Computed values

[r2SCAN] Ti₃SbB₃O₁₃ (No. 146): shear modulus G = 73.3 GPa, Young's modulus (Y) = 189 GPa
[r2SCAN] AuGe (Cmcm): shear modulus G = 21 GPa, Young's modulus (Y) = 58 GPa
[r2SCAN] NbZn₂Ga (No. 63): shear modulus G = 68 GPa, Young's modulus (Y) = 173 GPa
[r2SCAN] LiAlGe (No. 129): shear modulus G = 26.5 GPa, Young's modulus (Y) = 66.8 GPa